Computed values

Crystal & Space group & Functional & Remark & Result \\
\hline
ordered Mg$_{0.5}$Hg$_{0.5}$Se & R3m & MACE-MPA-0 (machine-learned potential) & without LO-TO splitting & highest zone-center phonon frequency 262 cm-1 \\
ordered Ca$_3$P$_{0.5}$As$_{1.5}$ & R$\bar{3}$m & PET-MAD-S 1.6 (machine-learned potential) & without LO-TO splitting & highest zone-center phonon frequency 269 cm-1 \\
Y$_3$Sc$_4$N$_7$ & R3m & MACE-MPA-0+D3(BJ) (machine-learned potential) & - & formation energy -1.97 eV/atom \\
ordered InAs$_{0.4}$Sb$_{0.6}$ & I$\bar{4}$m2 & SevenNet-0 (machine-learned potential) & - & volume 33.7 Å³/atom \\